Simulation summary

Calculations on Ga on the B site (Ga_B) in hexagonal B2Re (substituted fraction x = 1/16) with AM05 yield a density of states within about 0.4 eV of the Fermi energy of 0.219 states/eV per atom.
Calculations on a (1 0 0)-oriented Si2TaTi surface (Immm, No. 71) (8.9 Å thick layer) with DFT (PBEsol) yield an electron work function of 4.24 eV.